Simulation summary

formula	system	theory	remark	result
vacant O site in amorphous In–Ga–Zn oxide (In:Ga:Zn = 1:3:2)	N = 168 atoms, sample 8	HSE06 (relaxed in HSE06) + transition-state theory with r2SCAN prefactors	a learned potential made the glass; not checked against measurements	log10 of the defect diffusion coefficient in cm²/s at 100 °C, with the Fermi level at the CBM and trapping at charge 0 -22.2; log10 of the defect diffusion coefficient in cm²/s at 200 °C, with the Fermi level at the CBM and trapping at charge 0 -17.7; log10 of the defect diffusion coefficient in cm²/s at 300 °C, with the Fermi level at the CBM and trapping at charge 0 -14.9; log10 of the defect diffusion coefficient in cm²/s at 400 °C, with the Fermi level at the CBM and trapping at charge 0 -12.9
HF-assisted hydrolysis of the Si–N bond in the silicon nitride cluster model Si(NH2)3-N(SiH3)2 in aqueous solution	plus 3 explicit H2O, etchant conc. 1 M, proceeding associatively	ωB97M-V/C-PCM//B3LYP-D4	this method missed its lab check	Gibbs free energy of the reactant complex relative to the separated reactants at 25 °C 16.3 kJ mol⁻¹; relative Gibbs energy of TS1 (Si-O formation, 25 °C, separated reactants taken as zero) 40.1 kJ mol⁻¹; relative free energy ΔG of the adduct IM1 at 25 °C (separated reactants taken as zero) 6.2 kJ mol⁻¹; ΔG(separated reactants → TS2) at 25 °C with 2 H transfers in TS2 21.6 kJ mol⁻¹; free energy of intermediate 2 (an adduct) with respect to the isolated reactants at 25 °C 12.5 kJ mol⁻¹; ΔG‡ of TS3 (step with 2 H transfers) with respect to the separated reactants at 25 °C 24.8 kJ mol⁻¹